Formula	System	Method	Remark	Result
amorphous InGaZnO_x (In/Ga/Zn molar ratio 5/1/3)	O atom (bonded to 4 In; 3.46 Å from the defect) at an O vacancy (charge 0; the missing O was bonded to 2 In, 1 Ga and 1 Zn; nearest metals Ga at 1.8 Å, In at 2.1 Å, In at 2.1 Å, Zn at 2.5 Å and Ga at 3.5 Å)	r2SCAN meta-GGA	not checked against measurements; a learned potential made the glass; with the core hole its sign may differ	ΔEB(O 1s, initial state) with respect to the pristine-film O average -0.17 eV; O 1s BE shift (initial state only, same atom, defective minus pristine) 0.07 eV
amorphous InGaZnO4	O atom (bonded to 2 Ga and 1 Zn; 3.86 Å from the defect) at an O vacancy (charge 0; the missing O was bonded to 1 Ga and 2 Zn; nearest metals Zn at 1.8 Å, Zn at 2.4 Å, Ga at 3.5 Å, Zn at 3.6 Å and Zn at 3.6 Å)	r2SCAN meta-GGA	not checked against measurements; a learned potential made the glass; it may ionize in a larger cell; includes a lasting rearrangement of the glass; with the core hole its sign may differ	ΔEB(O 1s, initial state) with respect to the pristine-film O average 0.17 eV; O 1s BE shift (initial state only, same atom, defective minus pristine) 0.14 eV
amorphous InGaZnO_x (In/Ga/Zn molar ratio 3/1/1)	O atom (neighbours In at 2.10 Å (which has 6 O), In at 2.12 Å (5 O), In at 2.14 Å (6 O)), defect-free, quenched sample 3	r2SCAN meta-GGA	not checked against measurements; a learned potential made the glass	ΔEB(O 1s, initial state) with respect to the pristine-film O average -0.23 eV
amorphous In-Ga-Zn oxide (In:Ga:Zn = 2:1:1)	O atom (bonded to 2 In, 1 Ga and 1 Zn; 2.91 Å from the defect) at interstitial H (charge -1; as H on metal; nearest metals In at 1.8 Å, Zn at 2.0 Å, In at 2.8 Å, In at 2.9 Å and Ga at 2.9 Å)	r2SCAN meta-GGA	not checked against measurements; a learned potential made the glass; usually not the lowest form at this charge; without the cell's charged background, about 0.2 eV higher per unit of positive charge; with the core hole its sign may differ	ΔEB(O 1s, initial state) with respect to the pristine-film O average -0.24 eV; O 1s BE shift (initial state only, same atom, defective minus pristine) -0.33 eV
amorphous Ga-Zn oxide (Ga:Zn = 5:1)	O atom (bonded to 3 Ga; 3.54 Å from the defect) at interstitial H (charge -1; as a hydroxyl; nearest metals Zn at 2.4 Å, Ga at 2.4 Å, Ga at 2.9 Å, Ga at 3.1 Å and Ga at 3.6 Å)	r2SCAN meta-GGA	not checked against measurements; a learned potential made the glass; metals trap two of the electrons, and in HSE06 such forms are almost never as stable as charge +1; includes a lasting rearrangement of the glass; without the cell's charged background, about 0.2 eV higher per unit of positive charge; with the core hole its sign may differ	ΔEB(O 1s, initial state) with respect to the pristine-film O average 0.79 eV; O 1s BE shift (initial state only, same atom, defective minus pristine) 0.14 eV
amorphous In2O3	O atom (of a hydroxyl; neighbours In at 2.23 Å (which has 6 O), In at 2.32 Å (6 O), In at 2.33 Å (6 O); H at 0.970 Å; 0.97 Å from the defect) at interstitial H (charge +1; as a hydroxyl; nearest metals In at 2.5 Å, In at 2.6 Å, In at 2.7 Å, In at 2.8 Å and In at 3.0 Å)	r2SCAN meta-GGA	not checked against measurements; a learned potential made the glass; without the cell's charged background, about 0.2 eV higher per unit of positive charge; with the core hole its sign may differ	ΔEB(O 1s, initial state) with respect to the pristine-film O average 1.11 eV; O 1s BE shift (initial state only, same atom, defective minus pristine) 1.61 eV
a-GaZnO (Ga:Zn = 1:2)	O atom (bonded to 1 Ga and 2 Zn; 1.73 Å from the defect) at interstitial H (charge +1; as a hydroxyl; nearest metals Ga at 2.4 Å, Zn at 2.4 Å, Zn at 2.4 Å, Zn at 2.7 Å and Zn at 2.9 Å)	r2SCAN meta-GGA	not checked against measurements; a learned potential made the glass; includes a lasting rearrangement of the glass; without the cell's charged background, about 0.2 eV higher per unit of positive charge; with the core hole its sign may differ	ΔEB(O 1s, initial state) with respect to the pristine-film O average 0.30 eV; O 1s BE shift (initial state only, same atom, defective minus pristine) 0.48 eV
a-GaZnO (Ga:Zn = 1:5)	O atom (bonded to 5 Zn; 2.91 Å from the defect) at an O vacancy (charge +2; the missing O was bonded to 4 Zn; nearest metals Zn at 2.1 Å, Zn at 2.3 Å, Zn at 2.3 Å, Zn at 2.4 Å and Zn at 2.9 Å)	r2SCAN meta-GGA	not checked against measurements; a learned potential made the glass; without the cell's charged background, about 0.2 eV higher per unit of positive charge; with the core hole its sign may differ	ΔEB(O 1s, initial state) with respect to the pristine-film O average 0.48 eV; O 1s BE shift (initial state only, same atom, defective minus pristine) 0.66 eV
amorphous In-Ga-Zn oxide (In:Ga:Zn = 4:1:1)	O atom (neighbours Ga at 1.86 Å (which has 4 O), Zn at 2.12 Å (4 O), In at 2.16 Å (5 O), Zn at 2.18 Å (4 O); 2.54 Å from the defect) at an O vacancy (charge +2; the missing O was bonded to 1 In, 1 Ga and 2 Zn; nearest metals In at 2.3 Å, Zn at 2.4 Å, Zn at 2.5 Å, Ga at 3.1 Å and Zn at 3.2 Å)	r2SCAN meta-GGA	not checked against measurements; a learned potential made the glass; includes a lasting rearrangement of the glass; without the cell's charged background, about 0.2 eV higher per unit of positive charge; with the core hole its sign may differ	ΔEB(O 1s, initial state) with respect to the pristine-film O average 0.84 eV; O 1s BE shift (initial state only, same atom, defective minus pristine) 1.10 eV
amorphous In-Ga-Zn oxide (In:Ga:Zn = 2:1:3)	O atom (bonded to 2 In and 2 Zn; to 3 In and 2 Zn without the defect; 2.69 Å from the defect) at an O vacancy (charge +2; the missing O was bonded to 1 In and 2 Zn; nearest metals Zn at 2.2 Å, Zn at 2.3 Å, In at 2.4 Å, Zn at 3.1 Å and In at 3.1 Å)	r2SCAN meta-GGA	not checked against measurements; a learned potential made the glass; without the cell's charged background, about 0.2 eV higher per unit of positive charge; with the core hole its sign may differ	ΔEB(O 1s, initial state) with respect to the pristine-film O average 0.70 eV; O 1s BE shift (initial state only, same atom, defective minus pristine) 0.32 eV
amorphous In-Ga-Zn oxide (In:Ga:Zn = 3:1:2)	O atom (neighbours Zn at 1.97 Å (which has 4 O), Zn at 2.02 Å (4 O), In at 2.08 Å (5 O), Zn at 2.10 Å (5 O); 2.47 Å from the defect) at an O vacancy (charge +2; the missing O was bonded to 2 In and 2 Zn; nearest metals Zn at 2.1 Å, In at 2.4 Å, In at 2.5 Å, Zn at 2.5 Å and In at 3.2 Å)	r2SCAN meta-GGA	not checked against measurements; a learned potential made the glass; without the cell's charged background, about 0.2 eV higher per unit of positive charge; with the core hole its sign may differ	ΔEB(O 1s, initial state) with respect to the pristine-film O average 0.54 eV; O 1s BE shift (initial state only, same atom, defective minus pristine) 0.68 eV
amorphous InGaZnO_x (In/Ga/Zn molar ratio 4/2/3)	O atom (of a hydroxyl; neighbours In at 2.11 Å (which has 6 O), Zn at 2.17 Å (5 O), In at 2.27 Å (6 O); H at 1.003 Å; 1.0 Å from the defect) at interstitial H (charge -1; as a hydroxyl; nearest metals In at 2.6 Å, In at 2.8 Å, Zn at 2.8 Å, In at 2.9 Å and Zn at 3.0 Å)	r2SCAN meta-GGA	not checked against measurements; a learned potential made the glass; it may ionize in a larger cell; metals trap two of the electrons, and in HSE06 such forms are almost never as stable as charge +1; without the cell's charged background, about 0.2 eV higher per unit of positive charge; with the core hole its sign may differ	ΔEB(O 1s, initial state) with respect to the pristine-film O average 0.06 eV; O 1s BE shift (initial state only, same atom, defective minus pristine) 0.45 eV